First-principles data

Formula & Space group & System & Method & Result \\
\hline
Fe5 Ni1 Pd1 Pt1 & Pmm2, No. 25 & - & GGA-PBEsol & density of states within about 0.4 eV of the Fermi level 0.961 states/eV per atom; spin polarisation near the Fermi level -39.62 %; largest spin moment on one atom 2.804 μB \\
LaZrGe & P4/nmm & neutral Ge vacancy, 24-atom cell & r2SCAN meta-GGA & density of states within about 0.4 eV of the Fermi level 1.127 states/eV per atom \\